With PBE0@PBE, we obtain for Ge2N2O (Cmc21) (-1% uniaxial strain along [010]) a calculated energy band gap of 5.0 eV. With HSE06, we obtain for LiNbSe3 (R-3) a volume of 23 Å^3/atom. Calculations on Sb6SeS5 (P1) with HSE06+D3(BJ) yield a calculated energy band gap of 0.0 eV. With HSE06, we obtain for an ultrathin sheet of NpSO5 (under an in-plane biaxial strain of +2.4%) an ionization energy of 8.4 eV.